{"formula": "PdCu4In", "sg": "F-43m, no. 216", "xc": "DFT (LDA)", "density of states within about 0.4 eV of the Fermi level [states/eV per atom]": 0.358}
{"formula": "In3AlSb4", "sg": "I-42m", "case": "Cd substituting for In (site 2 of 2), 1 in 12", "xc": "N12", "remark": "doubtful: it includes the strain energy of another functional's geometry", "substitution energy [eV]": 0.5}
{"formula": "ordered WGe0.5Si1.5", "sg": "P2_1/m, no. 11", "case": "neutral germanium-site vacancy, 24 atoms per supercell", "xc": "DFT-HSE06", "density of states within about 0.4 eV of the Fermi level [states/eV per atom]": 0.292}
{"formula": "RuRh2(0 0 1) surface", "sg": "I4/mmm, no. 139", "case": "11.3 Å thick film", "xc": "HISS", "density of states within about 0.2 eV of the Fermi level [states/eV per atom]": 0.704}
{"formula": "Zr2S3", "sg": "P-31c, no. 163", "xc": "DFT-PBEsol", "density of states within about 0.4 eV of the Fermi level [states/eV per atom]": 0.420}
{"formula": "GaS", "sg": "R-3m", "case": "Ru substituting for Ga, 1 in 14", "xc": "DFT (LDA)", "remark": "doubtful: it includes the strain energy of another functional's geometry", "substitution energy [eV]": 2.9}
{"formula": "MgHf4InN2", "sg": "P-6m2, no. 187", "case": "neutral nitrogen-site vacancy, 32 atoms per supercell", "xc": "DFT-r2SCAN", "mean outward shift of the defect site's first shell of neighbours [Å]": 0.027, "largest shift of a host atom [Å]": 0.048}
{"formula": "Zn4CuNiSe8", "sg": "F-43m, no. 216", "xc": "DFT-r2SCAN", "density [g/cm³]": 5.916, "mean distance to the nearest neighbour [Å]": 2.382, "lattice constant a [Å]": 10.45, "mean distance from Zn to its 4 nearest neighbours [Å]": 2.572, "mean distance from Cu to its 4 nearest neighbours [Å]": 2.334}
{"formula": "Cd2ZnS2Se", "sg": "P3m1, no. 156", "case": "neutral cadmium-site vacancy (next to 1 S and 3 Se), 24 atoms per supercell", "xc": "DFT (LDA)", "calculated widest gap near the Fermi level [eV]": 0.759, "calculated gap between filled and empty levels [eV]": 0.000}
{"formula": "TlMnAlF6", "sg": "P312, no. 149", "case": "neutral oxygen at an interstitial site, 27-atom cell, μi = μi(pure element)", "xc": "DFT-PBEsol", "formation energy [eV]": 0.1}
{"formula": "LaY4Se5(11-20) surface", "sg": "R-3m, no. 166", "case": "4.0 Å thick film", "xc": "DFT-HSE06", "remark": "doubtful: it includes the strain energy of another functional's geometry", "surface energy [J/m2]": 0.9}
{"formula": "CsRbSr2Cl6", "sg": "Cmmm", "xc": "DFT-r2SCAN", "bulk modulus [GPa]": 23}
{"formula": "Ti2VO4(1 0 0) surface", "sg": "Fdd2, no. 43", "case": "4.7 Å thick film", "xc": "DFT-HSE06", "remark": "doubtful", "calculated band gap [eV]": 0.6}
{"formula": "Nb2Rh(1 0 1) surface", "sg": "I4/mcm, no. 140", "case": "8.0 Å thick film", "xc": "r²SCAN+SOC", "density of states within about 0.2 eV of the Fermi level [states/eV per atom]": 1.135}
{"formula": "ilmenite-type magnesium metastannate", "xc": "DFT-PBEsol", "shear modulus (Hill average) [GPa]": 78.69, "Young's modulus (Hill average) [GPa]": 201.4, "elastic constant C11 [GPa]": 289.0, "elastic constant C12 [GPa]": 124.3, "elastic constant C13 [GPa]": 83.69, "elastic constant C33 [GPa]": 228.9}
{"formula": "Y2ScNiCu2Al3", "sg": "Amm2, no. 38", "case": "neutral aluminum self-interstitial, 36 atoms per supercell", "xc": "OFR2", "density of states within about 0.4 eV of the Fermi level [states/eV per atom]": 0.606}
{"formula": "VMo3(0 1 0) surface", "sg": "Immm, no. 71", "case": "4.4 Å thick film", "xc": "DFT-HSE06", "work function [eV]": 4.5}
{"formula": "Ru7Rh2Ni", "sg": "P3m1, no. 156", "xc": "DFT-r2SCAN", "lattice constant a [Å]": 2.695, "lattice constant c [Å]": 21.14}
{"formula": "NiCu2Sn4", "sg": "C2/m", "case": "(010) surface, 4.1 Å film", "xc": "r²SCAN+rVV10", "surface energy [J/m2]": 1.0}
{"formula": "MnCu3Al4", "sg": "P4/mmm, no. 123", "xc": "SevenNet-l3i5 (machine-learned potential)", "elastic constant C44 [GPa]": 38.85, "Poisson's ratio (Hill average)": 0.396, "longitudinal speed of sound in a polycrystal [km/s]": 5.509, "transverse speed of sound in a polycrystal [km/s]": 2.282, "elastic Debye temperature [K]": 324.4}
{"formula": "CaPdPtGe2(1 0 0) surface", "sg": "P4/nmm, no. 129", "case": "8.6 Å thick film", "xc": "DFT-r2SCAN", "mean distance to the nearest neighbour [Å]": 2.577, "distance between the film's outermost nuclei [Å]": 6.890, "shortest distance between two atoms [Å]": 2.427}
{"formula": "Mg3Y3Au2Al", "sg": "P-62m, no. 189", "case": "neutral magnesium self-interstitial, 27-atom cell, μi = μi(pure element)", "xc": "WC", "remark": "doubtful: it includes the strain energy of another functional's geometry", "formation energy [eV]": 2.2}
{"formula": "ordered Hg0.25Zn0.75S0.25Te0.75", "sg": "Amm2, no. 38", "xc": "DFT-r2SCAN", "calculated band gap [eV]": 0.5}
{"formula": "CsIrS2(11-20) surface", "sg": "P6_3/mmc, no. 194", "case": "5.6 Å thick film", "xc": "DFT-HSE06", "remark": "doubtful: it includes the strain energy of another functional's geometry", "surface energy [J/m2]": 0.7}